r2SCAN run on orthorhombic SnSi₃(100) slab (Pmn2₁, orthorhombic), 6.0 Å thick hydrogen-passivated film finished: ionization energy = 4.94 eV
PET-OMat-S (machine-learned potential) run on cubic CdH₂ (Fm3̄m, cubic) finished: formation energy = 0.50 eV per atom
PBEsol run on rhombohedral KRbCl₂(112̄0) slab (R3̄m, rhombohedral), 11.3 Å thin film finished: ionization energy = 5.71 eV
PBEsol run on orthorhombic NbVS₄ (Cmmm, orthorhombic) finished: lattice constant a = 8.216 Å, lattice constant b = 8.277 Å, lattice constant c = 3.216 Å, density = 4.132 g/cm³, mean distance to the nearest neighbour = 2.330 Å, shortest distance between two atoms = 2.289 Å
LDA run on monoclinic AlGaInP₃ (Cm, monoclinic), neutral phosphorus vacancy (V(P)) (next to 1 Al, 2 Ga and 1 In), (100) biaxial strain ε = +1.6% (indexed on the ordered crystal's axes), 36 atoms per cell (remark: doubtful) finished: net spin moment of the cell = 0.106 μB, largest spin moment on one atom = 0.024 μB
r2SCAN+rVV10 run on PbO (P4/nmm), sheet, 3 layers finished: cleavage energy = 0.39 J/m²
MACE-MPA-0 (machine-learned potential) run on W2GeSi3 (Imma) finished: formation energy = -0.25 eV per atom
PBEsol run on Al₂Cu₃, (001) thin film, ~10 Å thick ({103} of the parent tetragonal lattice), outermost Al replaced by In finished: calculated band gap = 0.00 eV
revTPSS run on tetragonal rutile SnO₂(001) slab, 6.4 Å thin film (remark: doubtful: it includes the strain energy of another functional's geometry) finished: surface energy = 1.87 J/m²
PBEsol run on tetragonal Sc₄AlN₅ (I4/mmm, tetragonal) finished: volume = 10.7 Å³ per atom
PBEsol run on WGeSi (I4mm), As substituting for Ge, 1 in 9 finished: substitution energy = 0.44 eV
PBE run on tetragonal Os₂CsO₆ (I4₁/amd, tetragonal) (remark: doubtful: the average over energy may be far from the value at the Fermi level itself, and can even change the other way) finished: density of states within about 0.4 eV of the Fermi level = 0.599 states/eV per atom